Computed values

| Formula | Space group | Case | Method | Density of states within about 0.4 eV of the Fermi level [states/eV per atom] |
|---|---|---|---|---|
| HfPd2Te6 | P-3m1 | substitutional tin impurity at the palladium site (Sn_Pd), 1 in 8 | rVV10 | 0.480 |
| ScRhIn5 | P4/mmm | neutral hydrogen at an interstitial site (H_i), 28-atom cell | HSE | 0.270 |